Calculated properties

We ran DD-PBE0 on HSE06 geometries on Sr_{Zr}–Ta_{Zr} in monoclinic ZrO2 (charge -2, spin 1/2, about C1 symmetry, nucleus: Sr with 7 O at 2.29 to 2.48 Å, part of the defect, 3.36 Å from the atom with the most spin) (remark: the isotropic part lacks core polarization) and found that its isotropic hyperfine interaction constant A_iso for ⁸⁷Sr is -0.04 MHz and its dipolar hyperfine coupling constant T of ⁸⁷Sr (A∥ = a_iso + 2T) is -0.12 MHz.